Calculations on gaseous Al(SiH3)⁻ (doublet, anion of: (silyl)aluminium) with ωB97X-D3(BJ) yield a zero-point vibrational energy (ZPVE) of 0.610 eV, a smallest harmonic wavenumber of 264 cm^-1 and a maximum harmonic vibrational wavenumber of 2057 cm^-1. With r²SCAN+rVV10, we obtain for the reaction Si-H* + HfBr4 → Si-HfBr3* + HBr (ligand exchange on a hydrogen-ended surface) on dimerized Si(100)-(2×1), θ(H) = 1 ML, one H on every dimer atom (1.18 nm² cell) (remark: not checked against measurements) a transition-state energy relative to the adsorbed state of 1.73 eV, a ΔE‡ measured from the infinitely separated reactants of 1.27 eV, a reverse barrier from the adsorbed products of 0.24 eV and a ΔE‡_overall, largest rise from any state to a subsequent one, desorption step included of 1.87 eV. With LDA, we obtain for wurtzite AlN doped with 8.33% Lu on the cation sites ((0001) film at -1% biaxial strain, one quasi-random Al44Lu4N48 cell) (remark: not checked against measurements) an ε⊥^S (static, E ⊥ c) of 8.37 and a static relative permittivity εr along c at constant strain of 10.04. With r²SCAN+rVV10, we obtain for the reaction Sc-O + H2O → Sc-OH + H-O of one molecule with one Sc-O bond in Sc₂O₃ glass (at one 2.11 Å bond picked for a low transition state and for a low product, with the attacked Sc bonded to 6 O, and the leaving O to 4 Sc at angles of 101°, 104° and 113° to the bond, with the molecule beside it, before it reacts) (remark: a learned potential made the glass) an attacked-Sc Bader charge of 2.08 e, a Bader charge on the leaving O atom of -1.37 e, a Bader charge of the oxygen from the molecule of -1.36 e and a partial charge (Bader) on the transferred H of 0.63 e. With r²SCAN+rVV10//rev-vdW-DF2, we obtain for the reaction CHCCHC* + O* → CCHCC* + OH* on Ir(211) (remark: the same calculation in rev-vdW-DF2 missed its lab check) an Ea relative to separately adsorbed reactants of 1.78 eV. With r²SCAN+rVV10, we obtain for the reaction [C4H10O3P]H* + HfCp(NMe2)3 → [C4H10O3P]Hf(C5H5)(NMe2)2* + HNMe2 (HfCp(NMe2)3 = (cyclopentadienyl)tris(dimethylamido)hafnium) at a full inhibitor layer of butylphosphonic acid (bound by BuPO3H2 → PC4H10O3* + ½ H2; 5.4 per nm²), less one molecule per cell, on clean W(110) (1.48 nm² cell) (remark: not checked against measurements; a higher saddle may lie on the way; an unconfirmed saddle; the reference layer relaxed to a lower form) a transition-state level, with the zero of energy at the separated reactants of 0.81 eV and a ΔE‡ (from the adsorbed state) of 1.44 eV. Calculations on an O atom (bonded to 2 In and 1 Ga at 1.81 to 2.13 Å) in InGaZnO₄ quenched into the amorphous state at 3 K ps⁻¹ (defect-free, quenched sample 7) with LAK on r²SCAN geometries (remark: such values missed their lab check; a learned potential made the glass) yield a nuclear quadrupole coupling constant C_Q of ¹⁷O of 4.27 MHz. Calculations on gaseous BMe2(NEt2)⁺ (doublet, cation of: (diethylamino)dimethylborane) with ωB97X-D3(BJ) yield a Hirshfeld charge on B of 0.26 e, a Hirshfeld partial charge on each Me ligand of 0.05 e, a net Hirshfeld charge on the diethylamide ligand of 0.66 e, a Hirshfeld spin population on the B atom of 0.04, a Hirshfeld spin population ρ_spin of each coordinated methyl group of 0.04 and a Hirshfeld spin population of the diethylamido group of 0.88. Calculations on an O atom (bonded to 3 In and 1 Ga; 3.90 Å from the defect) at interstitial H (charge -1; as H on metal; nearest metals Ga at 1.5 Å, Ga at 3.0 Å, In at 3.0 Å, Ga at 3.1 Å and Ga at 3.2 Å) in amorphous InGaO_x (In/Ga = 3/1) with LAK on r²SCAN geometries (remark: such values missed their lab check; a learned potential made the glass; usually not the lowest form at this charge) yield a nuclear quadrupole coupling constant C_Q of ¹⁷O of 1.68 MHz. With PBEsol + Boltzmann transport with a constant mean free path, we obtain for δ-AuSn (P63/mmc) (r2SCAN structure) (remark: the same calculation in r2SCAN missed its lab check) a low-field Hall coefficient R0 for H ∥ a at T = 295 K of -1.30 ×10⁻¹⁰ m³/C, a low-field ordinary Hall coefficient RH at 295 K for B ∥ c of -2.11 ×10⁻¹⁰ m³/C and a direction-averaged ordinary low-field Hall coefficient RH at 295 K (negative for electrons) of -1.57 ×10⁻¹⁰ m³/C. With PBE0-D3(BJ) on a saddle from the learned potential OrbMol-v2, we obtain for vapor-phase SiCl₂ insertion into a bond of HfF₄ producing Hf(SiCl₂F)F₃ (remark: not checked against measurements; DFT didn't confirm this saddle) an electronic energy of the transition state for step 2 of 2 on the singlet pathway relative to the separated reactants of -54.0 kJ/mol. Calculations on adsorbed HCl on NiSi(111) (mixed Ni/Si termination, O precoverage 10.4 nm⁻²) (1.16 nm² cell) with rev-vdW-DF2 (remark: the surface itself rearranges; the layer rearranges into a lower form than its reference; the layer has a lower arrangement that the search missed; the search may have missed a lower arrangement of the layer; may include a further rebuilding of the surface) yield a shortest Cl–Ni bond length between adsorbate and surface of 2.51 Å and a Cl-H bond length of the adsorbed species of 1.33 Å. Calculations on an isolated slab with 3 metal-atom layers built from bulk P42/nmc HfO₂ in the (101) orientation (indexed on a 3.6 × 3.6 × 5.2 Å cell, with 4 H2O taken up on each face per 45 Å² cell) with HSE06 on r²SCAN+rVV10 geometries (remark: the same calculation in r2SCAN+rVV10 missed its lab check; it may have no barrier to the lower form; only metastable) yield a γ_surf (mean of both faces, relative to the crystal and free H2O at 0 K) of -0.19 J/m2 and an E_ads per H₂O on the clean slab (negative if exothermic) of -0.964 eV. With rev-vdW-DF2, we obtain for the elementary step Rh(CH₂CHCH₂)₃* → Rh(CH₂CHCH₂)₂* + CH₂CHCH₂* on Rh(111) at an O precoverage of 5.1 nm⁻² (1.57 nm² cell) (remark: this method missed its lab check on clean surfaces' barriers; only an estimate, as no saddle converged) a forward barrier Ea,fwd, referenced to the adsorbed reactant of 0.52 eV. Calculations on the gas-phase ion-pair process e⁻ + TiF(OH)₂ → TiF(OH)⁺ + OH⁻ + e⁻ with ωB97M-V//ωB97X-D3(BJ) (remark: not checked against measurements) yield a thermochemical threshold at 0 K of 10.65 eV. With r²SCAN-D4//PBE0-D3(BJ), we obtain for the gas-phase reaction SbH2(SiMe3) → SbH2 + SiMe3 a reaction enthalpy for bond cleavage at 298 K of 238.8 kJ/mol.